First-principles data

In2CrTiF8 (P-1) / r²SCAN+U+rVV10 / theoretical change in the smallest direct energy gap per unit volumetric strain 6.22 eV / d ln M/d ln V 0.01 / incompressibility K 41.4 GPa
NbCo (R-3m) / r2SCAN meta-GGA / magnetic moment 0.12 μB per atom
triclinic strontium nickel iridium oxide (Sr2NiIrO6) (P1) / r²SCAN+U / energy separation to the next valence band of the same spin 0.01 eV
trigonal NiGeAsO6 (P-31c) / r²SCAN+U / ħω_p 1.34 eV / root-mean-square Fermi velocity 1.53 ×10⁵ m/s / bulk resistivity × electron mean free path 45.0 ×10⁻¹⁶ Ω m² / ωp,min 1.02 eV / largest principal plasma frequency 1.82 eV / resistivity scaling figure of merit ρλ for the best axis 26.3 ×10⁻¹⁶ Ω m²
tetragonal W2CaSi2C (P4/mmm) / r2SCAN meta-GGA / Ca-site Vzz -2.31 ×10²¹ V/m² / η of the EFG at Ca 0.00 / magnitude of the Ca quadrupole coupling constant 2.28 MHz / Ca NQR frequency ν_NQR (highest line) 0.488 MHz / W-site Vzz 45.8 ×10²¹ V/m² / η of the EFG at W 0.60
orthorhombic scandium nickel boride (Sc2NiB6) (Pbam) / r2SCAN meta-GGA / Sc 3d projected DOS at the Fermi level (states/eV per Sc atom) 0.46 / Ni 3d projected DOS at the Fermi level (states/eV per Ni atom) 0.89 / B 2p projected DOS at the Fermi level (states/eV per B atom) 0.17
monoclinic Eu2GeSe4 (P21) / r²SCAN+rVV10 / shear modulus μ 20.8 GPa / Young's modulus 52.5 GPa / Poisson's ratio (μ) 0.26 / calculated density 6.03 g/cm^3 / incompressibility K 36.1 GPa / universal anisotropic index 0.31; vs experiment: density = 5.86 g/cm³ (α, monoclinic, powder, 296 K, calculated from X-ray cell)
monoclinic calcium yttrium ruthenium oxide (Ca2YRuO6) (P21/c) / r2SCAN meta-GGA / volume 12.7 A^3/atom
tetragonal intermetallic Ag9Al2Sn (P4/mmm), tin-119 Mössbauer spectra / r2SCAN meta-GGA / isomeric shift of Sn referred to CaSnO3 or SnO2 2.09 mm/s / quadrupole splitting (QS) at the Sn site -0.17 mm/s / Sn-site Vzz 2.08 ×10²¹ V/m² / η of the EFG at Sn 0.00
tetragonal molybdenum iron gallium nitride (MoFe2GaN) (P4/mmm) / r2SCAN meta-GGA / bulk elastic modulus 213 GPa
Sr2RuAgN (P4/mmm), 99Ru Mössbauer spectrum / r2SCAN meta-GGA / Ru isomer shift relative to Ru metal 0.04 mm/s / ruthenium nuclear quadrupole coupling e²Qq -1.65 mm/s / Ru-site Vzz -21.2 ×10²¹ V/m² / η of the EFG at Ru 0.00
orthorhombic Sr2Sb2O5 (Pnma) / r2SCAN meta-GGA / electron band mass 0.58 m0